hydroxylated monoclinic HfO2 (-111) facet with 2.3 terminal OH and 2.3 μ-OH groups per nm², surface O atom (bonded to 2 Hf, and to Al of the adsorbate; 0.7 Å below the adsorbate-free surface's top heavy atom) beside the adsorbed product of the step O-H* + AlEt3 → O-AlEt2* + C2H6, coverage = 0.76/nm2 / r²SCAN+rVV10 (remark: the product may have lower forms) / shortest bond length O-Hf: 2.06 Å / longest bond length O-Hf: 2.11 Å / bond length O-Al (to the adsorbate): 1.78 Å